corundum (Al2O3), Ag(i) center, charge +2, spin 1/2, about Ci symmetry, nucleus: Al with 6 O at 1.79 to 2.10 Å, 2.3 Å from the atom with the most spin, mean of 2 alike
functional: HSE06
²⁷Al nuclear quadrupole coupling constant (NQCC): -1.02 MHz
EFG asymmetry parameter η: 0.42
net spin within the atom's Voronoi cell: -0.006 electrons
PAW-sphere s spin population of the atom: -0.001 electrons
p contribution to the site's PAW-sphere spin magnetisation: -0.002 electrons
atomic d spin population ρ_d (PAW sphere): -0.001 electrons

wurtzite AlN (P63mc), Zn on Al's site next to Zr on Al's site, charge +1, spin 1/2, about Cs symmetry, nucleus: Al with 4 N at 1.87 to 1.90 Å, 1.9 Å from the atom with the most spin
functional: PBEsol on HSE06 geometries
²⁷Al nuclear quadrupole coupling constant (NQCC): 4.04 MHz
net spin within the atom's Voronoi cell: 0.001 electrons